Relaxed structures from a DFT study of one Zr atom on free-standing monolayer 1T-TiS2 with one S vacancy in the upper face

They can include metastable forms and reference structures, such as a clean host or a free molecule. Learned potentials proposed many of the starting structures, and made any amorphous part.

A slab (S31Ti16Zr, net moment 2 μB), relaxed in r2SCAN+rVV10:
48
Lattice="13.645 0 0 -6.8225 11.8169 0 0 0 17" pbc="T T F"
S 8.455 4.868 6.625
S -1.803 5.079 6.564
S 6.814 7.753 6.56
S -3.353 7.935 6.605
S -5.049 10.82 6.606
S 10.146 2.024 6.767
S 5.2 5.032 6.757
S 0.11 8.017 6.815
S 6.782 1.988 6.892
S 0.049 2.087 6.867
S 1.774 4.961 6.915
S 3.471 8.028 6.93
S 1.758 10.923 6.892
S -1.626 10.962 6.877
S 5.156 10.991 6.868
S 3.308 2.034 7.115
Ti 6.879 9.691 7.771
Ti -0.283 4.215 7.924
Ti 8.587 6.838 7.921
Ti 1.612 0.735 8.092
Ti 11.814 1.231 8.149
Ti 10.105 4.041 8.129
Ti -1.695 7.057 8.105
Ti -3.282 9.811 8.081
Ti 3.688 4.186 8.157
Ti 5.197 1.108 8.33
Ti 6.898 4.003 8.275
Ti 1.746 6.952 8.269
Ti 5.206 6.982 8.259
Ti 0.041 9.906 8.304
Ti 3.394 9.989 8.3
Ti 8.509 1.045 8.351
S -5.014 8.683 9.392
S -1.748 3.226 9.501
S -0.03 5.939 9.54
S -3.416 5.991 9.467
S 6.929 6.004 9.574
S -1.694 8.905 9.627
S 10.31 0.155 9.687
S 5.1 3.06 9.711
S 8.562 3.052 9.679
S 3.47 5.985 9.675
S 1.774 8.944 9.713
S 5.461 9.168 9.691
S 6.797 0.069 9.756
S -3.727 11.653 9.774
S 0.038 0.955 9.925
Zr -6.07 10.58 10.439

A slab (S31Ti16Zr, net moment 1 μB), relaxed in r2SCAN+rVV10:
48
Lattice="13.645 0 0 -6.8225 11.8169 0 0 0 17" pbc="T T F"
Zr 0.001 0.004 6.467
S 3.567 2.064 7.519
S 10.078 2.058 7.508
S 6.819 7.699 7.513
S 6.821 1.994 7.638
S -0.005 2.059 7.603
S 5.133 4.915 7.642
S 8.5 4.91 7.632
S -1.711 4.955 7.631
S -3.387 7.85 7.635
S -5.041 10.786 7.598
S -1.671 10.815 7.646
S 1.676 10.818 7.644
S 5.04 10.794 7.603
S 1.704 4.965 7.651
S 0.002 7.877 7.657
S 3.381 7.859 7.652
Ti 2.05 1.187 8.872
Ti 11.595 1.192 8.856
Ti 6.83 9.447 8.862
Ti 5.219 0.984 9.087
Ti 8.413 0.985 9.082
Ti 6.829 3.938 9.128
Ti 3.459 4.032 9.091
Ti 10.186 4.039 9.072
Ti -0.023 4.127 9.09
Ti 5.056 6.795 9.091
Ti 8.592 6.795 9.078
Ti -1.707 6.895 9.061
Ti 1.689 6.899 9.054
Ti -3.253 9.738 9.09
Ti -0.007 9.837 9.057
Ti 3.251 9.767 9.093
S 3.345 0.017 10.381
S 10.295 0.032 10.382
S 1.682 2.89 10.384
S 11.943 2.895 10.389
S 5.17 8.919 10.377
S 8.478 8.909 10.383
S 5.113 2.957 10.492
S 8.526 2.959 10.49
S -3.392 5.923 10.533
S 0.002 5.93 10.533
S 3.386 5.926 10.533
S 6.823 5.912 10.488
S -1.681 8.855 10.533
S 1.692 8.861 10.529
S -0.001 11.798 10.531

A slab (S31Ti16Zr, net moment 1 μB), relaxed in r2SCAN+rVV10:
48
Lattice="13.645 0 0 -6.8225 11.8169 0 0 0 17" pbc="T T F"
Zr 11.913 1 6.417
S 3.558 2.044 7.578
S 10.079 2.059 7.565
S 6.831 7.714 7.578
S 0.043 1.959 7.693
S 6.832 1.98 7.688
S -1.702 4.937 7.704
S 1.703 4.94 7.703
S 5.141 4.91 7.687
S 8.524 4.911 7.688
S -3.406 7.872 7.67
S -0.001 7.879 7.664
S 3.396 7.873 7.703
S -1.698 10.831 7.67
S 1.695 10.823 7.704
S 5.148 10.801 7.693
S -5.178 10.868 7.75
Ti 2.061 1.104 8.929
Ti 6.897 9.48 8.929
Ti 5.216 0.996 9.124
Ti 11.655 1.149 9.053
Ti 3.467 4.019 9.133
Ti 5.075 6.805 9.133
Ti 8.568 6.802 9.123
Ti 1.705 6.894 9.077
Ti -1.714 6.955 9.069
Ti -3.402 9.842 9.074
Ti -0.058 9.824 9.07
Ti 8.385 0.926 9.175
Ti 6.837 3.931 9.164
Ti -0.005 4.078 9.173
Ti 10.213 4.093 9.175
Ti 3.288 9.783 9.173
S 1.681 2.869 10.428
S 5.179 8.927 10.428
S 3.386 0.015 10.481
S -1.697 2.961 10.508
S 5.12 2.958 10.539
S 8.535 2.951 10.515
S -0.008 5.942 10.542
S 6.822 5.904 10.539
S -1.733 8.879 10.518
S 1.673 8.853 10.542
S 8.503 8.876 10.481
S 3.41 11.807 10.509
S 3.377 5.929 10.561
S -3.383 5.963 10.583
S -0.033 11.766 10.583

A slab (S31Ti16Zr), relaxed in r2SCAN+rVV10:
48
Lattice="13.645 0 0 -6.8225 11.8169 0 0 0 17" pbc="T T F"
Zr 3.438 0.044 6.494
S 3.542 2.236 7.406
S 10.096 2.049 7.507
S 6.806 7.728 7.524
S 6.839 2 7.582
S -1.705 4.945 7.643
S 1.673 4.949 7.618
S 8.511 4.926 7.612
S 5.151 4.966 7.604
S 3.398 7.859 7.649
S -1.616 10.745 7.572
S -5.204 10.825 7.621
S 1.694 10.822 7.635
S 0.007 1.918 7.684
S -3.396 7.901 7.662
S 0.009 7.868 7.669
S 5.177 10.861 7.689
Ti 2.003 1.159 8.828
Ti 11.648 1.17 8.817
Ti 6.741 9.489 8.853
Ti 5.114 1.014 8.981
Ti 3.426 3.931 9.03
Ti 1.705 6.848 9.043
Ti -1.658 6.864 9.048
Ti 3.412 9.861 9.021
Ti 8.394 1.002 9.08
Ti 0.024 3.904 9.06
Ti 6.788 3.924 9.088
Ti 10.185 4.048 9.056
Ti 5.031 6.761 9.078
Ti 8.563 6.796 9.063
Ti 0.101 9.827 9.113
Ti -3.412 9.761 9.164
S 3.374 0.048 10.391
S 10.282 0.054 10.383
S 1.741 2.937 10.42
S 11.925 2.889 10.397
S 5.155 8.869 10.415
S 8.44 8.929 10.413
S 6.809 -0.001 10.471
S 5.126 2.962 10.458
S 8.512 2.959 10.456
S -3.385 5.924 10.501
S 0.01 5.893 10.476
S 3.396 5.915 10.506
S 6.822 5.903 10.47
S -1.702 8.879 10.474
S 1.75 8.883 10.485

A slab (S31Ti16Zr, net moment 0.6 μB), relaxed in r2SCAN+rVV10:
48
Lattice="13.645 0 0 -6.8225 11.8169 0 0 0 17" pbc="T T F"
Zr 0.002 -0.001 6.469
S 3.561 2.063 7.511
S 10.074 2.062 7.498
S 6.816 7.701 7.51
S 6.816 2 7.622
S -0.008 2.059 7.593
S 5.13 4.916 7.634
S 8.499 4.913 7.622
S -1.715 4.954 7.621
S 1.703 4.963 7.646
S -3.385 7.851 7.626
S 0.004 7.876 7.649
S 3.377 7.86 7.645
S -5.038 10.787 7.586
S -1.669 10.822 7.628
S 1.674 10.825 7.621
S 5.035 10.794 7.593
Ti 2.054 1.183 8.867
Ti 11.588 1.187 8.854
Ti 6.824 9.447 8.866
Ti 1.687 6.905 9.048
Ti 5.231 0.975 9.07
Ti 8.42 0.983 9.061
Ti 6.825 3.937 9.12
Ti 3.46 4.038 9.083
Ti 10.182 4.034 9.06
Ti -0.029 4.13 9.08
Ti 5.055 6.801 9.083
Ti 8.593 6.799 9.069
Ti -1.701 6.895 9.054
Ti -3.223 9.737 9.075
Ti 0.002 9.842 9.054
Ti 3.234 9.778 9.079
S 3.348 0.014 10.369
S 10.289 0.026 10.378
S 1.681 2.887 10.372
S 11.944 2.893 10.378
S 5.163 8.916 10.372
S 8.484 8.91 10.369
S 5.114 2.952 10.477
S 8.526 2.955 10.477
S -3.395 5.919 10.519
S 0.005 5.927 10.525
S 3.387 5.922 10.526
S 6.823 5.912 10.477
S -1.678 8.847 10.531
S 1.693 8.85 10.524
S -0.001 11.797 10.52

A slab (S31Ti16Zr, net moment 2 μB), relaxed in r2SCAN+rVV10:
48
Lattice="13.645 0 0 -6.8225 11.8169 0 0 0 17" pbc="T T F"
S 4.8 11.045 6.639
S 9.98 2.109 6.929
S 6.927 7.492 6.868
S 0.03 1.938 7.011
S 3.566 2.042 7.084
S -1.705 4.964 7.057
S 1.792 4.979 7.083
S 0.024 7.907 7.124
S 3.531 7.935 7.116
S 1.559 10.903 7.079
S 6.733 1.982 7.22
S 8.503 4.839 7.159
S 5.166 4.865 7.152
S -3.412 7.914 7.234
S -1.761 10.85 7.276
Ti 6.235 9.522 7.513
S -5.386 10.717 7.595
Ti 11.627 1.195 8.07
Ti 1.867 1.275 8.292
Ti 0.016 4.001 8.402
Ti 3.224 9.982 8.38
Ti 10.228 3.992 8.538
Ti -1.594 6.839 8.534
Ti 5.192 6.76 8.517
Ti 1.783 6.938 8.485
Ti 8.361 1.011 8.609
Ti 3.47 4.053 8.599
Ti 8.639 6.704 8.57
Ti -0.011 9.831 8.593
Ti 5.097 0.985 8.716
Ti 6.827 3.88 8.698
Ti -3.218 9.71 8.729
S 10.363 0.082 9.748
S 5.441 9.213 9.664
S 11.991 2.827 9.755
S 1.663 2.937 9.875
S 0.081 5.879 9.908
S 1.813 8.909 9.92
S 8.558 2.947 10.021
S -3.288 5.822 9.993
S 3.435 5.995 9.969
S 6.849 5.951 10.002
Zr -5.956 10.474 9.978
S 3.117 0.023 10.051
S 5.082 2.986 10.076
S -1.584 8.786 10.086
S -0.002 11.795 10.076
S -4.775 8.531 10.361

A slab (S31Ti16Zr, net moment 2 μB), relaxed in r2SCAN+rVV10:
48
Lattice="13.645 0 0 -6.8225 11.8169 0 0 0 17" pbc="T T F"
S -5.03 10.222 6.377
S -3.421 7.526 6.835
S 6.757 7.49 6.75
S -1.666 10.843 6.817
S -0.028 7.856 6.977
S 3.362 7.932 7.042
S 6.811 1.987 7.121
S 1.802 10.917 7.059
S 8.495 4.696 7.154
S 5.03 4.84 7.196
S 5.759 11.465 7.182
S -1.606 4.754 7.345
S 10.378 1.968 7.359
S 1.524 4.946 7.385
S 3.016 2.164 7.511
Zr 1.421 0.331 7.812
Ti 6.826 9.364 7.922
Ti -3.39 9.628 8.024
Ti -0.031 9.844 8.312
Ti 5.21 0.82 8.378
Ti 8.533 6.668 8.394
Ti 5.036 6.868 8.437
Ti -1.775 6.965 8.381
Ti 1.658 7.124 8.504
Ti 3.25 9.799 8.538
Ti 8.468 0.98 8.587
Ti 6.747 3.886 8.637
Ti 10.222 3.899 8.729
Ti 3.319 4.358 8.745
Ti 11.808 1.028 8.994
Ti -0.055 4.396 9.099
S 8.43 8.838 9.49
S -3.518 11.456 9.542
S 5.264 9.01 9.616
S -1.786 8.889 9.702
Ti 2.688 1.841 9.91
S 6.79 5.909 9.88
S 10.153 6.014 9.927
S 1.614 9.014 9.946
S -0.104 11.749 9.888
S 0.381 0.758 9.98
S 4.92 2.791 10.006
S 8.429 2.913 10.059
S -0.12 6.334 10.136
S 3.429 6.262 10.059
S 3.37 11.736 10.094
S -1.766 3.09 10.245
S 1.698 3.742 10.623

A slab (S31Ti16Zr, net moment 2 μB), relaxed in r2SCAN+rVV10:
48
Lattice="13.645 0 0 -6.8225 11.8169 0 0 0 17" pbc="T T F"
S -5.003 10.415 6.644
S 6.826 7.768 6.905
S 3.428 7.906 6.916
S 1.692 10.917 6.908
S 5.242 11.132 6.943
Zr 0.72 0.591 7.016
S 6.73 2.025 7.016
S -3.395 7.773 7.008
S -0.009 7.887 6.975
S -1.761 10.871 6.995
S 10.262 2.038 7.109
S 5.023 4.889 7.067
S 8.51 4.878 7.074
S -1.62 4.854 7.242
S 2.943 1.902 7.332
S 1.563 4.891 7.25
Ti 6.852 9.633 8.268
Ti 0.048 9.868 8.298
Ti 3.429 9.923 8.266
Ti 8.398 1.034 8.385
Ti 5.134 6.924 8.398
Ti 1.765 7.097 8.371
Ti -3.304 9.701 8.438
Ti 5.182 0.895 8.481
Ti 6.745 3.922 8.498
Ti 8.525 6.792 8.46
Ti -1.749 6.969 8.461
Ti 10.169 3.997 8.586
Ti 3.386 4.201 8.608
Ti 11.603 1.044 8.695
Ti -0.034 4.355 8.931
S 0.221 0.216 9.399
Ti 2.265 1.369 9.481
S 5.124 8.962 9.708
S -1.617 8.892 9.838
S 8.493 8.92 9.766
S 1.742 8.989 9.764
S 0.024 11.792 9.84
S 5.013 2.926 9.878
S 8.43 2.945 9.907
S 6.779 5.939 9.86
S -3.446 5.981 9.937
S 3.416 6.115 9.907
S 3.269 11.762 9.901
S -1.699 2.957 9.988
S 0.007 6.245 10.064
S -3.134 11.583 10.132
S 1.683 3.378 10.356

A slab (S31Ti16Zr, net moment 2 μB), relaxed in r2SCAN+rVV10:
48
Lattice="13.645 0 0 -6.8225 11.8169 0 0 0 17" pbc="T T F"
S -5.139 10.458 6.638
S 3.689 2.246 6.862
S 6.83 7.587 6.929
S 5.126 10.881 7.017
S 10.09 2.071 7.094
S -3.403 7.716 7.085
S -0.04 7.89 7.135
S 3.377 7.858 7.061
S -1.803 10.9 7.113
S 1.614 10.883 7.091
S 6.847 2.041 7.157
S 8.562 4.84 7.228
S 1.67 4.912 7.239
S 5.204 4.941 7.155
S -1.698 4.872 7.287
Ti 2.262 0.65 7.517
S 0.221 1.806 7.601
Ti 6.791 9.474 8.066
Ti 11.603 0.983 8.307
Ti -3.433 9.628 8.382
Ti 3.349 9.836 8.408
Ti 5.181 1.11 8.515
Ti 5.077 6.859 8.537
Ti 1.701 7.027 8.537
Ti -0.081 9.901 8.499
Ti 8.395 0.976 8.607
Ti 3.522 4.132 8.566
Ti 8.589 6.734 8.615
Ti -1.686 6.899 8.598
Ti 10.251 3.914 8.726
Ti 6.874 3.963 8.699
Ti 0.022 4.186 8.736
S 2.945 0.113 9.663
S 8.39 8.938 9.743
S 5.205 8.974 9.754
S -1.803 8.944 9.926
S 1.692 8.952 9.916
S 3.44 11.79 9.886
Zr 0.723 1.427 9.984
S 5.063 2.955 9.998
S 6.815 5.941 10.019
S 3.423 6.06 9.989
S -0.095 11.802 9.98
S 12.06 2.699 10.063
S 8.509 2.91 10.084
S -3.398 5.928 10.08
S 0.003 6.065 10.093
S 1.818 3.42 10.362

A slab (S31Ti16Zr, net moment 2 μB), relaxed in r2SCAN+rVV10:
48
Lattice="13.645 0 0 -6.8225 11.8169 0 0 0 17" pbc="T T F"
S 0.487 2.35 6.377
S 3.781 2.108 6.75
S -1.736 4.955 6.818
S 2.015 5.093 6.836
S 0.026 7.868 6.978
S -1.73 10.769 7.04
S 8.515 4.909 7.124
S -3.535 7.92 7.059
S 6.939 1.939 7.198
S 5.331 5.012 7.156
S -5.982 11.076 7.185
S 3.505 8.05 7.347
S 6.746 8.009 7.361
S 1.775 10.667 7.385
S 10.262 1.539 7.513
Zr 12.647 1.072 7.818
Ti 2.122 1.234 7.923
Ti 0.174 4.067 8.023
Ti -1.698 6.866 8.312
Ti 5.183 0.932 8.438
Ti 3.606 4.06 8.393
Ti 10.325 4.098 8.381
Ti 1.67 6.798 8.38
Ti -3.292 9.74 8.535
Ti -0.183 9.696 8.505
Ti 6.91 3.901 8.641
Ti 8.558 6.845 8.587
Ti 8.218 0.699 8.747
Ti 5.155 6.907 8.734
Ti 6.848 9.72 8.995
Ti 3.037 9.574 9.1
S 1.777 2.885 9.491
S -1.34 3.045 9.544
S 3.213 0.06 9.617
S 0.013 5.828 9.703
Ti 10.707 1.412 9.913
S 5.13 2.929 9.88
S 3.359 5.789 9.925
S -3.304 5.858 9.889
S -1.794 8.711 9.944
S 8.766 2.869 10.012
S 5.973 11.77 9.984
S 6.907 5.848 10.061
S 1.392 8.549 10.137
S -5.03 8.873 10.094
S -0.316 11.661 10.06
S 5.026 8.745 10.246
S 2.73 11.419 10.623

A slab (S31Ti16Zr, net moment 2 μB), relaxed in r2SCAN+rVV10:
48
Lattice="13.645 0 0 -6.8225 11.8169 0 0 0 17" pbc="T T F"
S 0.306 2.283 6.64
S 3.504 2.031 6.908
S -3.481 7.821 6.917
S -5.44 10.79 6.938
S -1.736 10.835 6.92
Zr 12.772 0.337 7.015
S 8.521 4.817 7.021
S -1.718 4.859 7.003
S 1.791 4.991 7.014
S -0.008 7.868 6.982
S 6.9 1.908 7.074
S 5.16 4.938 7.086
S 6.745 7.87 7.116
S 3.424 7.991 7.248
S 10.524 1.605 7.334
S 1.8 10.731 7.257
Ti 1.867 1.109 8.266
Ti -1.752 6.931 8.302
Ti -3.481 9.832 8.275
Ti 5.072 0.987 8.402
Ti 0.07 4.113 8.437
Ti 8.546 6.755 8.396
Ti -0.209 9.802 8.386
Ti 6.868 3.878 8.502
Ti 3.488 3.983 8.466
Ti 10.268 4.039 8.485
Ti 1.655 6.822 8.464
Ti 8.309 0.837 8.617
Ti 5.097 6.815 8.595
Ti 6.95 9.536 8.695
Ti 3.063 9.614 8.934
S 13.352 0.091 9.399
Ti 11.332 1.281 9.48
S -3.501 11.779 9.714
S 1.672 2.898 9.763
S -3.401 5.947 9.845
S -0.069 5.974 9.847
S -1.836 8.832 9.774
S 5.107 2.906 9.867
S 8.597 2.884 9.887
S 3.37 5.85 9.941
S 6.872 5.835 9.911
S -4.998 8.771 9.907
S -0.184 11.724 9.915
S 5.115 8.877 9.984
S -1.646 3.314 10.138
S 1.41 8.705 10.072
S 3.059 11.593 10.36

A slab (S31Ti16Zr, net moment 2 μB), relaxed in r2SCAN+rVV10:
48
Lattice="13.645 0 0 -6.8225 11.8169 0 0 0 17" pbc="T T F"
S 0.338 2.143 6.643
S 3.659 2.126 6.935
S 9.851 2.073 6.868
S -5.158 10.821 7.011
S -1.719 4.801 7.12
S 1.842 5.013 7.092
S 6.806 7.708 7.098
S -3.41 7.77 7.092
S 0.008 7.838 7.139
S -1.666 10.82 7.063
S 6.763 2.042 7.161
S 8.454 4.913 7.159
S 5.168 5 7.235
S 1.732 10.812 7.233
S 3.453 7.916 7.292
Ti 11.952 1.643 7.519
S 5.153 11.114 7.601
Ti 2.042 1.146 8.068
Ti 7.001 9.567 8.304
Ti 0.2 4.03 8.391
Ti -3.369 9.802 8.413
Ti 5.163 0.966 8.539
Ti 10.083 3.932 8.518
Ti -1.722 6.799 8.501
Ti -0.127 9.775 8.539
Ti 8.307 0.986 8.562
Ti 3.518 4.075 8.627
Ti 8.595 6.786 8.613
Ti 1.683 6.906 8.601
Ti 6.775 3.972 8.701
Ti 5.133 6.928 8.733
Ti 3.17 9.748 8.731
S 12.075 2.496 9.667
S 1.708 2.796 9.749
S 3.267 0.021 9.757
S -0.024 5.792 9.932
S -1.777 8.805 9.925
S -5.112 8.903 9.89
S 5.089 2.933 10.024
S 8.549 2.907 10.004
S -3.357 5.838 9.982
Zr 5.228 11.732 9.985
S -0.14 11.76 9.991
S 3.387 5.919 10.083
S 6.863 5.921 10.091
S 1.568 8.792 10.094
S 5.274 9.104 10.056
S 2.952 11.688 10.357

A slab (S31Ti16Zr, net moment 2 μB), relaxed in r2SCAN+rVV10:
48
Lattice="13.645 0 0 -6.8225 11.8169 0 0 0 17" pbc="T T F"
S 9.994 2.124 6.476
S 8.165 5.088 6.485
S 6.678 7.705 6.619
S 6.675 2.038 6.702
S 1.715 10.747 6.737
S -5.01 10.902 6.737
S -3.277 7.766 6.794
S -1.618 10.791 6.775
S 3.464 2.081 6.855
S 4.969 4.953 6.929
S 0.014 7.694 6.991
S 3.329 7.788 6.96
S 5.18 10.944 7.018
S 1.633 4.789 7.262
S -1.543 4.513 7.358
S -0.179 1.667 7.626
Ti 9.819 4.296 7.745
Ti 6.98 9.588 7.776
Ti 8.457 1.04 7.887
Ti 8.483 6.934 8.116
Ti -3.351 9.791 8.115
Ti 5.241 0.927 8.228
Ti 2.027 1.042 8.18
Ti 6.689 3.986 8.211
Ti 0.018 9.797 8.231
Ti 3.379 9.786 8.159
Ti -1.741 6.854 8.431
Ti 5.1 6.905 8.352
Ti 11.211 2.205 8.518
Ti 3.448 4.021 8.548
Ti 1.664 6.85 8.524
Ti 0.165 3.785 8.989
S 8.746 3 9.38
Zr 5.669 11.747 9.418
S -5.158 8.944 9.479
S 6.896 0.006 9.567
S 10.101 0.165 9.557
S 6.847 5.934 9.625
S 10.078 5.863 9.563
S 5.306 9.132 9.62
S -3.357 11.733 9.611
S 5.291 2.892 9.721
S -1.719 8.858 9.676
S 1.767 8.961 9.734
S 3.486 5.98 9.893
S 2.017 2.714 9.974
S -0.024 5.934 10.003
S -1.205 2.399 10.524

A slab (S31Ti16Zr, net moment 2 μB), relaxed in r2SCAN+rVV10:
48
Lattice="13.645 0 0 -6.8225 11.8169 0 0 0 17" pbc="T T F"
S -4.764 11.168 6.546
S 6.744 7.369 6.626
S -3.472 7.908 6.895
S -1.532 10.934 6.933
S 3.585 2.092 7.001
S 3.376 7.746 7.012
S -0.01 7.882 7.001
S 6.915 2.03 7.091
S 5.096 4.796 7.123
S 8.522 4.838 7.082
Ti 7.403 9.482 7.098
S 5.28 10.362 7.093
S 1.799 10.898 7.096
S 1.547 4.806 7.237
S 10.313 2.073 7.338
S -1.663 4.88 7.292
Ti -3.258 9.954 8.182
Ti 2.117 1.013 8.322
Ti 8.448 6.816 8.325
Ti 5.045 6.748 8.431
Ti 1.646 6.897 8.424
Ti -1.832 7.077 8.4
Ti 3.328 9.657 8.407
Ti 0.041 9.846 8.401
Ti 5.273 1.007 8.506
Ti 8.417 1.006 8.533
S -0.245 1.114 8.536
Ti 3.404 3.933 8.607
Ti 6.807 3.923 8.611
Ti 10.126 4.236 8.68
Ti -0.06 4.212 8.92
Ti 11.354 1.643 9.261
S 8.179 9.221 9.306
Zr 5.988 10.565 9.428
S -1.759 8.995 9.784
S -3.374 11.779 9.806
S 1.767 2.88 9.925
S 3.364 5.888 9.895
S 6.826 5.992 9.863
S -3.517 6.242 9.923
S 1.651 8.818 9.874
S 0.038 11.766 9.949
S 5.148 2.93 9.989
S 8.534 2.944 10.027
S -0.031 6.149 10.039
S 4.844 8.561 10.085
S 3.595 11.583 10.136
S -1.826 3.499 10.454

A slab (S31Ti16Zr), relaxed in r2SCAN+rVV10:
48
Lattice="13.645 0 0 -6.8225 11.8169 0 0 0 17" pbc="T T F"
S 6.707 7.548 6.621
S -4.922 11.265 6.743
S -3.486 7.958 6.788
S 8.557 4.792 6.878
S 0.025 7.972 6.933
S -1.583 10.959 6.881
S 3.438 2.028 7.026
S 6.914 2.002 6.996
S -1.664 4.917 6.997
S 5.078 4.907 6.981
S 1.606 4.979 7.019
S 3.437 8.008 7.111
S 1.824 10.87 7.148
S 10.408 1.843 7.216
Ti 7.36 9.565 7.369
S 5.364 10.782 7.716
Ti 8.49 6.706 8.143
Ti -1.838 7.079 8.234
Ti -3.236 9.967 8.166
Ti 5.233 1.077 8.429
Ti 6.8 3.9 8.432
Ti 10.264 3.935 8.396
Ti 3.342 3.989 8.357
Ti 5.017 6.762 8.405
Ti 1.678 7.025 8.39
Ti 0.025 9.917 8.37
Ti 8.455 1.012 8.543
Ti 2.027 1 8.602
Ti -0.045 4.358 8.605
Ti 3.298 9.764 8.733
Ti 11.652 0.963 8.996
S 8.42 8.94 9.391
S 1.65 3.055 9.746
S 6.854 5.977 9.718
S 10.161 6.029 9.673
S -1.792 8.935 9.718
S 5.116 3.018 9.836
S 3.341 5.882 9.812
S 6.789 0.009 9.901
S 8.515 3.054 9.86
S -1.71 3.152 9.905
S -0.103 6.151 9.889
S 1.48 8.85 9.94
S -3.284 11.772 9.861
Zr 6.357 10.115 9.966
S 10.054 -0.001 10.237
S 0.073 0.615 10.27
S 4.627 8.536 10.379

A slab (S31Ti16Zr, net moment 2 μB), relaxed in r2SCAN+rVV10:
48
Lattice="13.645 0 0 -6.8225 11.8169 0 0 0 17" pbc="T T F"
S 6.817 2.036 6.45
S 5.101 4.911 6.449
S 3.389 1.971 6.541
S 10.247 1.974 6.542
S -1.645 4.941 6.528
S 1.64 4.941 6.526
S 8.539 4.913 6.453
S -3.457 7.931 6.466
S -0.002 7.933 6.465
S 3.457 7.934 6.471
S 6.821 7.938 6.513
S -1.686 10.89 6.459
S 1.676 10.894 6.459
S -5.116 10.974 6.578
S 5.115 10.979 6.582
Ti 5.14 6.781 7.802
Ti 8.511 6.788 7.808
Ti -3.282 9.879 7.836
Ti 3.273 9.889 7.83
Ti 5.229 1.055 7.929
Ti 8.406 1.061 7.93
Ti 6.822 3.929 7.943
Ti 3.363 3.973 7.908
Ti 10.272 3.978 7.913
Ti -1.764 7.031 7.857
Ti 1.765 7.034 7.856
Ti -0.005 9.89 7.87
Ti 6.822 9.897 7.889
Ti 2.062 0.898 8.115
Ti 11.573 0.906 8.117
Ti -0.002 4.33 8.109
S -1.647 2.977 9.255
S 1.647 2.976 9.254
S 5.117 3.012 9.335
S 8.524 3.015 9.34
S 3.429 5.949 9.285
S 6.822 5.939 9.295
S -3.429 5.951 9.291
S -1.683 8.916 9.324
S 1.679 8.917 9.321
S 6.819 0.016 9.363
S -0.003 0.192 9.424
S -0.001 6.12 9.416
S -5.029 8.837 9.401
S 5.024 8.837 9.401
S -3.25 11.783 9.457
S 3.243 11.785 9.458
Zr 6.819 9.888 10.551

A slab (S31Ti16Zr, net moment 2 μB), relaxed in r2SCAN+rVV10:
48
Lattice="13.645 0 0 -6.8225 11.8169 0 0 0 17" pbc="T T F"
S 5.046 10.612 5.838
S 3.336 7.613 6.043
S 6.881 7.678 6.144
S -5.028 10.934 6.22
S 3.437 2.034 6.341
S 5.097 4.796 6.328
S -1.704 10.884 6.332
S 1.645 11.012 6.262
S 6.777 2.094 6.355
S -3.439 7.847 6.401
S -0.097 7.88 6.353
S 1.53 4.836 6.526
S 8.63 4.841 6.585
S -1.713 4.792 6.741
Ti 3.337 9.608 7.082
Ti 6.746 9.778 7.071
S 10.536 1.679 7.266
Ti 5.134 6.713 7.602
Ti 1.681 6.944 7.712
Ti -3.341 9.844 7.708
Ti 0.03 9.887 7.684
Ti 2.059 0.924 7.784
Ti 5.12 1.03 7.811
Ti 8.253 1.161 7.759
Ti 8.487 6.892 7.833
Ti 3.365 3.965 7.854
Ti 6.753 4.011 7.932
Ti -1.772 7.056 7.874
Ti 10.158 4.094 8.22
Ti -0.011 4.335 8.261
S 13.384 0.387 8.382
S 5.021 9.016 8.745
S 1.896 9.037 8.936
S 3.435 5.997 9.13
S 8.3 9.06 9.069
S 6.87 0.001 9.201
S 1.663 2.859 9.175
S 6.737 6.037 9.228
S -1.673 9.002 9.211
Ti 11.484 1.315 9.34
S 5.051 2.981 9.277
S -3.357 11.779 9.262
S 8.429 2.914 9.416
S -3.487 6.107 9.405
S 0.054 6.252 9.411
S -1.651 3.418 9.911
Zr 6.364 10.518 10.063
S 4.566 11.679 11.162

A slab (S31Ti16Zr, net moment 2 μB), relaxed in r2SCAN+rVV10:
48
Lattice="13.645 0 0 -6.8225 11.8169 0 0 0 17" pbc="T T F"
S 6.833 7.499 6.64
S 3.336 7.745 6.744
S 4.74 11.114 6.717
S -1.774 4.965 6.932
S 10.1 1.931 7.04
S 6.501 1.99 6.997
S 0.082 2.057 6.958
S 5.018 4.792 6.962
S 1.696 4.931 6.959
S 8.445 4.907 7.023
S -0.068 7.927 6.994
S 1.59 10.904 7.012
S -3.485 7.923 7.131
S 3.28 1.937 7.164
S -1.858 10.82 7.218
Ti 6.306 9.576 7.268
S -5.337 10.709 7.545
Ti 3.302 9.587 8.014
Ti 8.11 1.147 8.246
Ti 12.067 1.285 8.232
Ti 10.164 3.904 8.335
Ti 5.12 6.779 8.252
Ti -0.051 4.127 8.376
Ti -1.67 6.852 8.393
Ti 1.641 6.859 8.357
Ti 3.35 4.004 8.506
Ti 6.685 3.987 8.485
Ti 8.61 6.73 8.51
Ti 0.012 9.858 8.476
Ti 4.831 0.936 8.675
Ti 1.613 1.257 8.669
Ti -3.25 9.643 8.71
S 5.268 9.053 9.376
S 1.854 8.932 9.731
S 8.447 2.891 9.782
S 11.841 3.083 9.752
S 10.254 5.783 9.833
S 3.406 6.013 9.78
S 6.74 5.963 9.813
Zr 7.473 10.246 9.813
S 6.816 0.038 9.872
S 5.02 3.008 9.939
S -0.008 5.987 9.861
S 1.621 3.153 9.969
S -1.555 8.788 9.993
S -3.668 11.737 10.076
S 13.248 0.573 10.169
S -4.731 8.428 10.36
